antiferrodistortive strontium titanate, Ir replacing Ti (IrTi), charge 0, spin 1/2, about C1 symmetry, nucleus: Ti with 6 O at 1.88 to 2.03 Å, 3.91 Å from the atom with the most spin, mean of 2 alike; DD-PBE0 on HSE06 geometries (remark: hardly checked against measurements for such a metal; some of the distortion may be the host's own); isotropic hyperfine parameter a for ⁴⁷Ti 0.84 MHz; ⁴⁷Ti anisotropic hyperfine coupling b (A∥ = a + 2b) 0.11 MHz